Calculated properties

compound, space group, method, "energy of mixing ΔE_mix (reference states: InGa3PAs3 and InGa3PSb3, both in space group Pmm2) [meV per atom]"
ordered In0.25Ga0.75P0.25Sb0.25As0.5, "Pmm2, #25", vdW-DF3-opt1, 1.642